Computed values

## Hf₂NbTi₂C₅ (010) (Imm2, no. 44), 4.5 Å thin film
GGA-PBEsol results
work function Φ: 3.44 eV